monoclinic HfO$_{2}$, Mn incorporated on the Hf sublattice (MnHf), charge +1, spin 2, about C1 symmetry, nucleus: Mn with 6 O at 1.84 to 2.07 Å, part of the defect and with the most spin by PBEsol on HSE06 geometries (remark: transition-metal guests' couplings missed their lab check; the ground state is unsure; the orbital term is left out, and may be large) => isotropic part of the manganese-55 hyperfine interaction -90.5 MHz, ⁵⁵Mn dipolar HFC constant (A∥ − A$_{iso}$)/2 3.50 MHz
InGaZnO$_{4}$ (space group P2/m), Mn incorporated on the Ga sublattice (MnGa), Ga and Zn ordered in rows, charge 0, spin 2, about Cs symmetry, nucleus: Mn with 5 O at 1.90 to 1.97 Å, part of the defect and with the most spin by DD-PBE0 on HSE06 geometries (remark: transition-metal guests' couplings missed their lab check; the orbital term is left out, and may be large) => isotropic part of the manganese-55 hyperfine interaction -133 MHz, ⁵⁵Mn dipolar HFC constant (A∥ − A$_{iso}$)/2 -33.3 MHz
4H-SiC, Mn incorporated on the Si sublattice (MnSi), 4H polytype, charge 0, spin 3/2, on the hexagonal site of Si, about C3v symmetry, nucleus: Mn with 4 C at 1.96 to 2.00 Å, part of the defect and with the most spin by r2SCAN on HSE06 geometries (remark: transition-metal guests' couplings missed their lab check; may be spin-contaminated; the orbital term is left out, and may be large) => isotropic part of the manganese-55 hyperfine interaction -33.4 MHz, ⁵⁵Mn dipolar HFC constant (A∥ − A$_{iso}$)/2 29.6 MHz
beta-Si$_{3}$N$_{4}$, Mn incorporated on the Si sublattice (MnSi), charge -2, spin 5/2, about Cs symmetry, nucleus: Mn with 4 N at 1.97 to 1.99 Å, part of the defect and with the most spin by HSE06 (remark: transition-metal guests' couplings missed their lab check; the orbital term is left out, and may be large) => isotropic part of the manganese-55 hyperfine interaction -111 MHz, ⁵⁵Mn dipolar HFC constant (A∥ − A$_{iso}$)/2 -1.20 MHz